Computed values

hydroxylated m-HfO₂(1̄11) with 2.3 terminal OH, 2.3 bridging OH and 2.3 H₂O per nm², C atom (in C12H33HfN4; bonded to 3 H and N; C-N 1.47 Å) of reacted Hf(NEtMe)4 (turned into C12H33HfN4 (with H from the slab, on Hf and O)), at a coverage of 0.76/nm² by PBEsol ΔSCF on r²SCAN+rVV10 geometries (remark: not checked against measurements; other products may be lower) => C 1s core-level shift (CLS) vs. C bonded to 3 H and N in gas-phase TEMAH, averaged over 4 such atoms -0.08 eV
dried a-SiO₂ with strained, exposed Si atoms and 1.4 free OH groups per nm², C atom (bonded to 3 H and N; one of 4 alike) of intact adsorbed Zr(NEtMe)4, at a coverage of 0.69/nm² by PBEsol ΔSCF on r²SCAN+rVV10 geometries (remark: not checked against measurements; one small patch, and a learned potential made the glass; the surface is metastable, as it has a lower form; at best metastable, as a reacted form is lower) => ΔE_B(C 1s) referenced to the mean of 4 C atoms bonded to 3 H and N in gas-phase TEMAZ 0.29 eV